compound, symmetry, case, functional, remark, result, measured
trigonal Sn3Ge6SeS5Te3, No. 157, -, LDA, -, conduction-band effective mass 0.34 m₀, -
tetragonal SrPtGe3 (strontium platinum germanide), No. 107, "(100) surface, film thickness 9.0 Å", LDA, -, DOS near EF (about ±0.2 eV) 0.369 states/eV per atom, -
famatinite Cu3SbS4, I-42m, "Pt substituting for Cu (site 1 of 2), 1 in 12", r²SCAN, -, DOS near EF (about ±0.4 eV) 0.344 states/eV per atom, -
monoclinic TiAl4 intermetallic, No. 12, -, PBEsol, -, DOS near EF (about ±0.2 eV) 0.499 states/eV per atom, -
triclinic GePb2SiC3Sn, No. 1, -, PBEsol, -, V/N 18 Å^3/atom, -
beta-TaNO, No. 14, "(001) surface, film thickness 10.1 Å", LDA, -, ⟨dNN⟩ 1.962 Å; film thickness (nucleus to nucleus) 9.816 Å; shortest interatomic distance 1.899 Å, -
tetragonal CuO (copper oxide), No. 131, "(101) surface, film thickness 7.7 Å", PBE, -, E_vac − EF 5.4 eV, CuO (C2/c): work function = 5.34 eV (photoemission)
tetragonal ordered Sn0.5Ge0.5O2, No. 109, "(110) surface, film thickness 4.6 Å", PBEsol, -, E_vac − E_VBM 8.2 eV, -
BiSbS3, Cm, "neutral S vacancy (next to 2 Sb), 30-atom cell, from the pure elements", SevenNet-0+D3(BJ) (machine-learned potential), -, defect formation energy 0.8 eV, -
zinc-blende GaP, No. 216, "neutral v_Ga, 32-atom supercell", PBEsol, "doubtful: the moment doesn't fit the electron count, so bands are partly filled on this k-mesh", calculated width of the largest electronic gap close to EF 1.246 eV; calculated gap between the highest occupied and lowest unoccupied levels 0.000 eV, undoped GaP (F-43m): band gap = 2.24 eV (300 K)
rhombohedral Ga3AlAsSb3, No. 160, "neutral Ga_Al, biaxial ε∥ = -1.5%, (0001) plane in the ordered lattice's basis, cell size 32 atoms", PBEsol, -, average outward displacement of the defect's nearest neighbors 0.000 Å; maximum atomic displacement in the host lattice 0.009 Å, -
rhombohedral GeBi2Te4, No. 160, -, HSE06, -, calculated smallest direct gap 0.481 eV, GeBi2Te4 (R-3m): band gap = 0.2 eV (0 K)
monoclinic BaSrCd4P4 (barium strontium cadmium phosphide), No. 12, -, PBEsol, doubtful, low-frequency dielectric constant 21, -
HfSiS, P4/nmm, "neutral Si vacancy, under -1% of biaxial strain in the (001) plane, 24-atom cell", LDA, -, calculated gap between the highest occupied and lowest unoccupied levels 0.000 eV, -
rhombohedral InSbSeTe2, No. 160, -, PET-MAD-S 1.6+D3(BJ) (machine-learned potential), -, bulk modulus B 31 GPa, -
CV2, -, "(10-10)-oriented film, film thickness ~10 Å", PBEsol, -, E_vac − EF 3.3 eV, -